Calculated properties

compound; symmetry; system; theory; remark; log10 of the solubility in H atoms per host atom (100 °C); log10 of the solubility in H atoms per host atom (400 °C); log10 of the solubility in H atoms per host atom (800 °C)
Pt; #225; H–vacancy complex, vacancies in equilibrium, under 1 bar of H2, if no compound forms; RPBE on rescaled r²SCAN geometries; "not checked against measurements; run without spin, though r2SCAN would give the crystal moments"; -11.5; -7.5; -5.6